* tetragonal V2ZnSn2 [P4/nmm]: r2SCAN meta-GGA highest magnetic moment on any atom 2.35 μ_B, μ_0M 0.00 T, Fermi-level spin polarization magnitude 0.00 %, min(E_non-FM) − E_FM -218 meV per magnetic atom
* tetragonal TaNb7Mn16Sn8 [I4mm]: r2SCAN meta-GGA atomic volume 16.8 A^3/atom